| crystal | case | theory | remark | stable charge state across the Si0.75Ge0.25 band gap [e] |
|---|---|---|---|---|
| SiO2 on Si0.75Ge0.25(001) strained to Si | Si dangling bond (backed by two Si and one Ge, a model of the Pb1 centre) with added SH near the interface, 1.0 Å into the Si0.75Ge0.25 from interface 1 | HISS | one site in one model; shallow levels aren't counted; a lower structure may be missing; the passivant also bonds to other atoms; its depth differs with its charge | 0.00 |